Computed values

Compound  Space group  Case  Functional  Remark  Ionization potential [eV]
Co₂O₇P₂  P2₁/c, No. 14  (010) face, 14.5 Å thick film  DFT-HSE06  not the ground state  7.76
Cd₂HgO₃  R3̄m, No. 166  (101̄0) face, 5.9 Å thick film  DFT-r2SCAN  -  5.17